- NiAl in Pm-3m, step along [011] on the Al-ended (100) surface, unreconstructed, one layer high, from the vicinal (2 -1 1) surface with terraces 4.0 Å wide, third lowest-energy edge termination in PBEsol at midway chemical potentials, whose least coordinated atom is Al with 4 neighbours, with 1 more Al atom per period than the crystal and its terraces would have, for the Al atom with 8 neighbours within 2.98 Å: DFT-PBEsol outward relaxation perpendicular to the vicinal surface relative to the bulk-terminated position -0.01 angstrom, average bond length change relative to bulk -0.9 %